DFT results

r2SCAN+rVV10 gives the band of the O-H stretch of weakly hydrogen-bonded OH bonded to Si (one mode per cell) at the reacting site before the step O-Ru(C5H5)(CO)2* + H2O → O-Ru(OH)(CO)2* + CpH (earlier: RuCpEt(CO)2 binds at O-H and loses Et as C2H6) on hydroxylated (101) face of α-cristobalite SiO2 with 4.9 OH nm⁻² present as single silanols (1.6 nm² cell) (remark: not checked against measurements) an IR band intensity per simulation cell (electric field along the surface normal) of 59 km/mol.